Calculated properties

Calculations on trigonal ordered Mg$_{0.8}$Cd$_{0.2}$S in P3m1 with HSE yield a computed least direct gap of 3.25 eV.
Calculations on a rhombohedral Zr$_{3}$O(11$\bar{2}$0) slab in R$\bar{3}$c with r2SCAN+rVV10 yield a work function of 3.71 eV.
Calculations on trigonal GdLi$_{3}$Sb$_{2}$ in P$\bar{3}$m1 with r²SCAN yield a volume of 21.6 Å³ per atom.
Calculations on a magnesium metasilicate post-perovskite(112) slab with r2SCAN+rVV10 yield a semilocal electron affinity of 1.61 eV and a semilocal ionisation energy of 7.70 eV.